| Crystal | Case | Theory | Shortest bond from adsorbate Rh to surface Si [Å] | Shortest bond from adsorbate Rh to surface Rh [Å] | Shortest bond from adsorbate C to surface Rh [Å] | Shortest bond from adsorbate Cl to surface Si [Å] | Longest Rh-C bond length within the adsorbate [Å] | Longest C-O bond length within the adsorbate [Å] |
|---|---|---|---|---|---|---|---|---|
| RhCl(CO)2 adsorbed on Si-terminated MnP-type RhSi(011) (axes b < a < c) precovered with 3.8 N(CH3)2 per nm² | periodic surface cell of 1.58 square nanometres | rev-vdW-DF2 | 2.34 | 2.65 | 2.04 | 2.23 | 2.00 | 1.19 |